DFT results

r²SCAN+rVV10 gives tetragonal C₂₈H₃₂ClCuN₈S₄ (space group #82) an electrons per atom (filled shells, N 2p) of 3.7, a band centre from the valence band top (filled shells, N 2p) of -6.75 eV, an electrons per atom (filled shells, H 1s) of 0.6, a band centre from the valence band top (filled shells, H 1s) of -7.30 eV, an electrons per atom (filled shells, Cu 3d) of 9.8 and a band centre from the valence band top (filled shells, Cu 3d) of -1.20 eV. DFT (r2SCAN) gives tetragonal RhPt₆Sb (space group #123) an electrons per atom (filled shells, Sb 5p) of 3.1 and a band centre from the Fermi level (filled shells, Sb 5p) of -5.83 eV. DFT (r2SCAN) gives Cs2KCdF5 (space group Immm) an electrons per atom (filled shells, Cs 5p) of 5.9, a band centre from the valence band top (filled shells, Cs 5p) of -5.88 eV, an electrons per atom (filled shells, K 3p) of 6.0, a band centre from the valence band top (filled shells, K 3p) of -11.44 eV, an electrons per atom (filled shells, Cd 4d) of 9.9 and a band centre from the valence band top (filled shells, Cd 4d) of -4.95 eV. DFT (r2SCAN) predicts that hexagonal PaSiB (space group #187) has an electrons per atom (filled shells, Pa 6d) of 2.9, a band centre from the Fermi level (filled shells, Pa 6d) of -3.59 eV, an electrons per atom (filled shells, Pa 5f) of 1.7, a band centre from the Fermi level (filled shells, Pa 5f) of -1.23 eV, an electrons per atom (filled shells, Si 3p) of 2.3 and a band centre from the Fermi level (filled shells, Si 3p) of -4.53 eV. r²SCAN+rVV10 predicts that monoclinic C₁₇H₂₀ClN (space group #4) has an electrons per atom (filled shells, Cl 3p) of 5.2 and a band centre from the valence band top (filled shells, Cl 3p) of -2.95 eV. r²SCAN+rVV10 gives orthorhombic C₁₀H₆F₃N (space group #19) an electrons per atom (filled shells, C 2p) of 2.7, a band centre from the valence band top (filled shells, C 2p) of -4.93 eV, an electrons per atom (filled shells, H 1s) of 0.7, a band centre from the valence band top (filled shells, H 1s) of -5.62 eV, an electrons per atom (filled shells, N 2p) of 3.6 and a band centre from the valence band top (filled shells, N 2p) of -3.17 eV. DFT (r2SCAN) gives monoclinic CrRh₈Pt₂ (space group #12) an electrons per atom (filled shells, Cr 3d) of 4.8, a band centre from the Fermi level (filled shells, Cr 3d) of -2.38 eV, an electrons per atom (filled shells, Rh 4d) of 8.2, a band centre from the Fermi level (filled shells, Rh 4d) of -3.03 eV, an electrons per atom (filled shells, Pt 5d) of 8.8 and a band centre from the Fermi level (filled shells, Pt 5d) of -3.83 eV. DFT (r2SCAN) gives orthorhombic ScTa₂C₃ (space group #71) an electrons per atom (filled shells, Sc 3d) of 1.9, an electrons per atom (filled shells, Ta 5d) of 3.6, an electrons per atom (filled shells, C 2p) of 3.4 and a band centre from the Fermi level (filled shells, C 2p) of -3.86 eV. DFT (r2SCAN) gives tetragonal Ca₅Pd₂Sb (space group #140) an electrons per atom (filled shells, Pd 4d) of 9.7, a band centre from the Fermi level (filled shells, Pd 4d) of -2.96 eV, an electrons per atom (filled shells, Sb 5s) of 1.8, a band centre from the Fermi level (filled shells, Sb 5s) of -9.48 eV, an electrons per atom (filled shells, Sb 5p) of 4.9 and a band centre from the Fermi level (filled shells, Sb 5p) of -2.64 eV. DFT (r2SCAN) predicts that hexagonal SrNb₆Sn₆ (space group #191) has an electrons per atom (filled shells, Nb 4d) of 4.3, a band centre from the Fermi level (filled shells, Nb 4d) of -1.81 eV, an electrons per atom (filled shells, Sn 5s) of 1.4, a band centre from the Fermi level (filled shells, Sn 5s) of -7.48 eV, an electrons per atom (filled shells, Sn 5p) of 2.8 and a band centre from the Fermi level (filled shells, Sn 5p) of -2.46 eV. r²SCAN+rVV10 gives C18H10N2S2 (space group Pmn21) an electrons per atom (filled shells, C 2p) of 2.8, a band centre from the valence band top (filled shells, C 2p) of -5.27 eV, an electrons per atom (filled shells, H 1s) of 0.7, a band centre from the valence band top (filled shells, H 1s) of -6.14 eV, an electrons per atom (filled shells, N 2p) of 3.5 and a band centre from the valence band top (filled shells, N 2p) of -3.80 eV. DFT (r2SCAN) predicts that SrMgPdGe2 (space group I-4m2) has an electrons per atom (filled shells, Pd 4d) of 9.4, a band centre from the Fermi level (filled shells, Pd 4d) of -2.92 eV, an electrons per atom (filled shells, Ge 4s) of 1.6, a band centre from the Fermi level (filled shells, Ge 4s) of -8.50 eV, an electrons per atom (filled shells, Ge 4p) of 3.5 and a band centre from the Fermi level (filled shells, Ge 4p) of -2.39 eV. r²SCAN+U gives monoclinic Li₄Ni₃Cr₃Te₂O₁₆ (space group #8) an electrons per atom (filled shells, Ni 3d) of 8.2, a band centre from the Fermi level (filled shells, Ni 3d) of -3.42 eV, an electrons per atom (filled shells, Cr 3d) of 4.1, a band centre from the Fermi level (filled shells, Cr 3d) of -2.85 eV, an electrons per atom (filled shells, Te 5s) of 0.8 and a band centre from the Fermi level (filled shells, Te 5s) of -11.13 eV. DFT (r2SCAN) predicts that monoclinic Hf₂Cr₄Ge₃C₃ (space group #15) has an electrons per atom (filled shells, Hf 5d) of 3.0, an electrons per atom (filled shells, Cr 3d) of 5.0, a band centre from the Fermi level (filled shells, Cr 3d) of -2.79 eV, an electrons per atom (filled shells, Ge 4s) of 1.4, a band centre from the Fermi level (filled shells, Ge 4s) of -9.29 eV and an electrons per atom (filled shells, Ge 4p) of 2.9. DFT (r2SCAN) gives orthorhombic Sc₂AgIn₅ (space group #55) an electrons per atom (filled shells, In 5p) of 2.2 and a band centre from the Fermi level (filled shells, In 5p) of -3.23 eV. DFT (r2SCAN) predicts that cubic CuMg₃O₄ (space group #221) has an electrons per atom (filled shells, Cu 3d) of 9.3, a band centre from the Fermi level (filled shells, Cu 3d) of -2.62 eV, an electrons per atom (filled shells, O 2p) of 5.4 and a band centre from the Fermi level (filled shells, O 2p) of -4.23 eV.